Calculated properties

At the r2SCAN level, Fe3Rh [Fm-3m] shows an ε_1 at 633 nm of -6.2 and an imaginary part of the dielectric constant at a wavelength of 633 nm of 26.
According to r2SCAN, vysotskite (palladium sulfide) [P42/m, No. 84] has an electron effective mass in the ab plane of 0.46 mₑ and an electron effective mass along the c axis of 0.38 mₑ.
At the r2SCAN+rVV10 shifted to the HSE06 gap level, triclinic C14H6Ag2N2O10U [P-1, No. 2] shows a refractive index n (λ → ∞) of 1.85, a high-frequency relative permittivity of 3.41, a refractive index at 589 nm of 1.89, a double refraction at long wavelengths of 0.294, a Δn at 589 nm of 0.333 and a V-number of 26.
According to r2SCAN, Ca2MnPt4Ga3 [P-4m2] has a Fermi-level density of states g(E_F) in the presence of SOC of 0.36 per eV per atom.
According to r2SCAN+U, tetragonal O6Ta2Ti [P42/mnm, No. 136] has a Pugh's ductility index (B/G) of 2.24, a longitudinal sound velocity of 6.33 km s⁻¹, a S-wave velocity V_S of 3.35 km s⁻¹, an average sound velocity of 3.75 km s⁻¹, a Debye temperature of 490 K and a minimum lattice contribution to the thermal conductivity of 1.4 W/mK.
At the r2SCAN+U level, tetragonal Cu5MoO30Sr10W4 [I4/m, No. 87] shows a Mo–O nearest-neighbor distance of 1.91 Å, a W–O nearest-neighbor distance of 1.92 Å, a Cu–O nearest-neighbor distance of 1.97 Å and a Sr–O nearest-neighbor distance of 2.63 Å.
At the HSE06 level, KNb3O6(SeO3)2 [Pbcm] shows a theoretical bandgap of 3.82 eV.
According to HSE06, orthorhombic F8GaMoNa2 [Cmmm, No. 65] has a theoretical bandgap of 3.65 eV.
At the r2SCAN+rVV10 level, monoclinic SeSi2Te3Y6 [C2/m, No. 12] shows a ρλ along the worst axis of 35.7 ×10⁻¹⁶ Ω m².
According to r2SCAN, orthorhombic AgAl4PtY2 [Amm2, No. 38] has a Fermi-level density of states of 0.26 per eV per atom.
According to r2SCAN+rVV10, trigonal BaPdSr [P3m1, No. 156] has an ε_2 at 0.5 eV excluding the intraband (Drude) term of 49, an ε_2 at 0.75 eV excluding the intraband (Drude) term of 30, an ε_2 at 1 eV excluding the intraband (Drude) term of 22, an ε_2 at 1.25 eV excluding the intraband (Drude) term of 16, an ε_2 at 1.5 eV excluding the intraband (Drude) term of 15 and an ε_2 at 2 eV excluding the intraband (Drude) term of 8.8.
At the r2SCAN level, triclinic Ag3AuIn3O8 [P-1, No. 2] shows an electron DOS mass m_de of 4.7 mₑ, a conduction-band effective DOS at room temperature of 2.6e+20 per cm³, a spacing of the two lowest conduction bands in the spin channel of the CBM of 0.71 eV, a m_h of 1.1 mₑ, a hole DOS mass m_dh of 1.3 mₑ and an effective density of states in the valence band at room temperature of 3.8e+19 per cm³.